DFT results

* PbCdSe$_2$ (Pmmn): vdW-DF3-opt2 (remark: doubtful: the gap is so narrow that the bands may be inverted) conduction-band effective mass 0.31 m_0
* Al$_2$B$_2$N$_3$As (P3m1): rev-vdW-DF2 E$_{form}$ -0.4 eV per atom
* Sc$_5$RhAu$_4$ (P4/mmm): PBEsol+DMFT maximum dynamically screened moment of a d shell in the paramagnetic state 0.051 Bohr magnetons, highest instantaneous on-site magnetic moment of the d electrons 1.180 Bohr magnetons, quasiparticle mass enhancement 1/Z 1.016
* CoPS (P213): PBEsol+DMFT maximum dynamically screened moment of a d shell in the paramagnetic state 0.038 Bohr magnetons, highest instantaneous on-site magnetic moment of the d electrons 1.312 Bohr magnetons
* AsS$_2$ (P-3m1): HSE06 electronic DOS in a window of about ±0.2 eV centered on the Fermi energy 0.344 states/eV per atom
* Ga$_3$AlN$_2$Sb$_2$ (Pm): SCAN+rVV10 electronic DOS in a window of about ±0.2 eV centered on the Fermi energy 0.156 states/eV per atom
* TiNi2 (Immm), on the lattice of VNi2: PBEsol+SOC electronic DOS in a window of about ±0.2 eV centered on the Fermi energy 0.738 states/eV per atom
* Ti2Nb2CN (P3m1): GGA-PBEsol average volume per atom 13 Å3/atom
* SrBa3Ti4O12 (Amm2): MACE-MPA-0+D3(BJ) (machine-learned potential) softest optical mode frequency at q = 0 (negative if unstable) -117.6 cm^-1
* MnCo3Ga2 (P-3m1), at 3 GPa: r²SCAN change in cell volume -1.568 %
* Pb$_2$ZrSnO$_6$ (Pmm2), +2% biaxial strain in (001), no Poisson relaxation: SevenNet-l3i5+D3(BJ) (machine-learned potential) strain energy 11.05 meV atom⁻¹, mean biaxial stress (tension positive) 5.864 GPa
* NdBiTe (P4/nmm): PBEsol+U+SOC magnetic moment 1.0 μ_B/atom
* Li$_3$AuS$_2$ (R32): GGA-PBEsol (remark: without LO-TO splitting) highest Γ-point phonon frequency 482 cm^-1
* A15 triniobium aluminide, at 1.5 gigapascals: HSE06 electronic DOS in a window of about ±0.2 eV centered on the Fermi energy 1.231 states/eV per atom
* YHfN$_2$ (R-3m): PET-OMat-S (machine-learned potential) compression modulus 202 GPa
* Ti$_3$TaCo$_4$Si$_4$ (Pmm2): GGA-PBEsol electronic DOS in a window of about ±0.4 eV centered on the Fermi energy 0.837 states/eV per atom
* Sc$_5$PTe$_4$ (Immm): PET-MAD-S 1.6 (machine-learned potential) compression modulus 65 GPa
* Li$_5$MnPt$_6$ (Immm): r2SCAN+rVV10 (remark: not the ground state; doubtful: it includes the strain energy of another functional's geometry) E$_{form}$ -0.5 eV per atom
* ZrPd (P4/nmm): GGA-PBEsol average volume per atom 18 Å3/atom
* Ba$_2$MnTeO$_6$ (I4/mmm): HSE06 (remark: not the ground state) magnetic moment 0.5 μ_B/atom
* Pb2Al2O5 (Immm): HSE06 calculated energy gap 3.0 eV
* Li$_2$ScInS$_4$ (P222$_1$): optPBE-vdW (remark: doubtful: it includes the strain energy of another functional's geometry) E$_{form}$ -1.4 eV per atom
* silicon(IV) oxide (P1), ε = +2% along [100], all other strain components zero: HSE06 conduction-band effective mass 0.58 m_0; vs measured: SiO2 (amorphous): electron mass = 0.5 m_e (film, tunnelling effective mass, thermally grown thin oxide, Fowler-Nordheim tunnelling)
* Ga$_4$BN$_2$As$_3$ (R3m), lattice parameters set to Ga$_4$BN$_2$P$_3$ values: GGA-PBEsol calculated energy gap 0.0 eV
* MgTi2O4 (Fd-3m), +2.4% uniaxial strain along [111]: PET-OMAD-S (machine-learned potential) strain energy 2.316 meV atom⁻¹, axial stress under uniaxial loading (tensile positive) 3.774 GPa
* WCo$_3$Si$_5$ (I-4m2), -0.8% biaxial strain parallel to (001): HSE06 electronic DOS in a window of about ±0.2 eV centered on the Fermi energy 0.153 states/eV per atom, strain energy 1.821 meV atom⁻¹, mean biaxial stress (tension positive) -2.974 GPa
* Ti$_5$CrSn$_2$O (Cm): SevenNet-0 (machine-learned potential) (remark: doubtful: it relaxed to a cell whose proportions differ from the given one's by over 8%) average volume per atom 16 Å3/atom
* C$_7$H$_6$N$_4$S (P-1): LDA calculated energy gap 1.9 eV
* HfTa$_3$Si$_2$Ge$_2$ (Pm): GGA-PBEsol E$_{form}$ -0.4 eV per atom
* BaGa$_2$In$_2$O$_7$ (R32): HSE06 average volume per atom 20 Å3/atom
* BaYLiSe$_3$ (P2$_1$/m): GGA-PBEsol average volume per atom 27 Å3/atom
* PbTaNbV$_2$O$_{11}$ (R3m), -2% biaxial strain parallel to (0001): r²SCAN (remark: doubtful) hole effective mass (harmonic mean over directions) 1.932 m_0